{"compound": "an extra F atom in amorphous W36Si14N50", "system": "mean over cells", "method": "r²SCAN", "remark": "not checked against measurements; the glass itself settled at a site, which makes this unsure; a most stable site has a host atom moved to another place, and a lower one may have been missed; a cell of the glass isn't fully settled; the settled glass's own saddles weren't calculated, which makes the barrier unsure; an unconverged hop may be higher; a learned potential made the glass", "zero-point energy correction to the activation energy for diffusion [eV]": -0.01}
{"compound": "added chlorine atom in amorphous W64B20N16", "system": "ensemble average over cells", "method": "r²SCAN", "remark": "not checked against measurements; a most stable site has a host atom moved to another place, and a lower one may have been missed; an unconverged hop may be higher; leaves out a cell with no converged saddle; a learned potential made the glass", "zero-point energy correction to the activation energy for diffusion [eV]": 0.00}